Computed values

formula & space group & system & functional & remark & result \\
\hline
monoclinic Au$_2$Ag$_3$ & C2/m & - & vdW-DF-C09 & doubtful: the k-mesh, or the interpolation on it, may be too coarse & average DOS within approximately ±0.4 eV of the Fermi level 0.259 states/eV per atom \\
Fe2P-type Pt$_2$Ge & P$\bar{6}$2m & Mg substitutional on Ge (site 1 of 2), 16.7% Mg-doped & HISS+SOC & - & average DOS within approximately ±0.4 eV of the Fermi level 0.279 states/eV per atom \\
tetragonal La$_2$AgCu$_4$Ge$_3$ & P$\bar{4}$m2 & neutral La vacancy, 30-site supercell & MGGAC & - & average DOS within approximately ±0.4 eV of the Fermi level 0.378 states/eV per atom \\
merenskyite (palladium ditelluride) & - & Ir substitutional on Pd, 16.7% Ir-doped & HSE & - & average DOS within approximately ±0.4 eV of the Fermi level 0.313 states/eV per atom \\
hexagonal La$_3$TiAlS$_7$ & P6$_3$ & Sn substitutional on Al, 1 of 4 replaced & HSE & - & average DOS within approximately ±0.4 eV of the Fermi level 0.036 states/eV per atom; degree of spin polarisation around E$_F$ 99.08 %; total magnetization of the cell 9 μ_B; highest spin moment of any atom 1.582 μ_B \\
monoclinic CaMg$_6$Cu$_6$ & C2/m & - & GGA-PBEsol & - & average DOS within approximately ±0.4 eV of the Fermi level 0.417 states/eV per atom \\
monoclinic Sn$_4$AsSeS$_2$ & P2/m & - & r²SCAN & - & average DOS within approximately ±0.4 eV of the Fermi level 0.342 states/eV per atom \\
tetragonal MnFeAl & P4/nmm & - & DFT-LDA & - & average DOS within approximately ±0.4 eV of the Fermi level 1.114 states/eV per atom; degree of spin polarisation around E$_F$ 30.26 %; highest spin moment of any atom 1.519 μ_B \\
tetragonal Nb$_3$Ru$_5$B$_2$ & P4/mbm & neutral Ru vacancy (4-fold site), 40-site supercell & HSE & - & average DOS within approximately ±0.4 eV of the Fermi level 0.186 states/eV per atom \\
D011 nickel trialuminide & - & Zn substitutional on Ni, 1 of 8 replaced & HSE & doubtful & average DOS within approximately ±0.4 eV of the Fermi level 0.224 states/eV per atom \\
cubic Ti$_3$ZrO & Pm$\bar{3}$m & - & r²SCAN & - & average DOS within approximately ±0.4 eV of the Fermi level 0.811 states/eV per atom \\
tetragonal YTaGe & I4/mmm & - & WC & - & average DOS within approximately ±0.4 eV of the Fermi level 0.879 states/eV per atom \\
tetragonal CaSc$_2$Pd$_2$ & P4/mbm & neutral Ca vacancy, 30-site supercell & GGA-PBEsol & - & average DOS within approximately ±0.4 eV of the Fermi level 0.832 states/eV per atom \\
cubic Pd$_6$BBi$_2$ & Fm$\bar{3}$m & Sn substitutional on Bi, 1 of 8 replaced & optB88-vdW & - & average DOS within approximately ±0.4 eV of the Fermi level 0.573 states/eV per atom \\
triclinic PtInF$_6$ & P$\bar{1}$ & - & HSEsol & doubtful: the average over energy may be far from the value at the Fermi level itself, and can even change the other way & average DOS within approximately ±0.4 eV of the Fermi level 0.318 states/eV per atom \\
cubic Hf$_2$RuRh & Fm$\bar{3}$m & Pd substitutional on Rh, 1 of 8 replaced & r²SCAN & - & average DOS within approximately ±0.4 eV of the Fermi level 0.679 states/eV per atom \\
monoclinic LaPdGa$_2$Si & C2 & In substitutional on Si, 1 of 5 replaced & r²SCAN & - & average DOS within approximately ±0.4 eV of the Fermi level 0.299 states/eV per atom \\
Sr8AsP5 & I-4 & neutral Sr vacancy (site 2 of 2), 28-atom cell & r²SCAN & - & average DOS within approximately ±0.4 eV of the Fermi level 0.900 states/eV per atom \\
rhombohedral Mn$_5$Al$_8$ & R3m & Co substitutional on Al (next to 8 Al and 4 Mn), 1 of 16 replaced & r²SCAN & doubtful: the cell isn't fully relaxed & average DOS within approximately ±0.4 eV of the Fermi level 0.489 states/eV per atom; degree of spin polarisation around E$_F$ -29.09 %; total magnetization of the cell 29.85 μ_B; highest spin moment of any atom 3.456 μ_B \\
cubic ScVF$_6$ & Fm$\bar{3}$m & neutral antisite Sc on the vanadium sublattice, 32-site supercell & GGA-PBEsol & - & average DOS within approximately ±0.4 eV of the Fermi level 0.377 states/eV per atom; degree of spin polarisation around E$_F$ 100 %; total magnetization of the cell 6 μ_B; highest spin moment of any atom 1.585 μ_B \\
trigonal Ba$_3$Zr$_2$TaO$_9$ & P$\bar{3}$m1 & Y substitutional on Zr, 1 of 4 replaced & vdW-DF3-opt2 & - & average DOS within approximately ±0.4 eV of the Fermi level 0.145 states/eV per atom \\
AgAl5 & P4/mmm & Cd substituting for Al (site 1 of 3), 1 in 20 & r2SCAN-L & - & average DOS within approximately ±0.4 eV of the Fermi level 0.387 states/eV per atom \\
rock-salt scandium monoselenide & Fm$\bar{3}$m & Pd substitutional on Sc, 1 of 16 replaced & r2SCAN+rVV10 & - & average DOS within approximately ±0.4 eV of the Fermi level 0.570 states/eV per atom \\
NbMoS2Se2 & P-1 & neutral Mo-on-Se antisite (next to 2 Mo and 1 Nb), 24-atom cell & GFN1-xTB (tight binding) & - & average DOS within approximately ±0.4 eV of the Fermi level 0.605 states/eV per atom \\
InGa3N2As2 & Cmm2 & Sn substituting for In, 1 in 4 & r²SCAN & - & average DOS within approximately ±0.4 eV of the Fermi level 0.088 states/eV per atom \\
Ti3Ir4In & P4/mmm & Cd substituting for In, 1 in 4 & MS1 & - & average DOS within approximately ±0.4 eV of the Fermi level 0.516 states/eV per atom \\
tetragonal Ti$_3$VMn$_4$ & P4/mmm & - & GGA-PBEsol & doubtful: the average over energy may be far from the value at the Fermi level itself, and can even change the other way & average DOS within approximately ±0.4 eV of the Fermi level 1.004 states/eV per atom \\
trigonal Hf$_4$S$_4$Se$_3$Te & P3m1 & - & HSE06+D3(BJ) & - & average DOS within approximately ±0.4 eV of the Fermi level 0.151 states/eV per atom \\
monoclinic Mg$_3$YLu$_3$Co$_2$ & Pm & - & AM05 & - & average DOS within approximately ±0.4 eV of the Fermi level 0.881 states/eV per atom \\
tetragonal CaPt$_3$P & I4mm & neutral P vacancy, 25-site supercell & r²SCAN & - & average DOS within approximately ±0.4 eV of the Fermi level 0.348 states/eV per atom \\
cubic Cu$_3$AsS$_4$ & P$\bar{4}$3m & - & mBEEF & - & average DOS within approximately ±0.4 eV of the Fermi level 0.351 states/eV per atom \\
tetragonal SrPdGe$_3$ & I4mm & Cu substitutional on Pd, 1 of 5 replaced & HSE12s & - & average DOS within approximately ±0.4 eV of the Fermi level 0.275 states/eV per atom \\